r²SCAN predicts that FeRhPdCu (space group F-43m, cubic) has a net magnetic moment of 1.09 μB per atom.
r²SCAN+U gives Cs<sub>3</sub>MnO<sub>4</sub> (space group Imm2, orthorhombic) a net magnetic moment of 0.25 μB per atom.
r²SCAN gives ThFeAsN (space group P4/nmm) a net magnetic moment of 0.00 μB per atom.
r²SCAN gives La<sub>2</sub>CoIn (space group P4/mmm, tetragonal) a net magnetic moment of 0.21 μB per atom.